Calculated properties

Al2O3(0001) (α phase, hydroxylated, terminal OH: 5.1 nm⁻², bridging OH: 5.1 nm⁻²), Hf atom (bonded to 4 Cl, and to 2 O of the surface) of intact adsorbed HfCl4, coverage 0.73 per nm²; r2SCAN+rVV10 (remark: a bond of the surface opens); shortest Hf–Cl bond length 2.36 Å; longest Hf–Cl bond 2.45 Å; Hf(adsorbate)-O(surface) bond distance 2.29 Å; height along the surface normal, measured from the adsorbate-free slab's topmost heavy atom 1.2 Å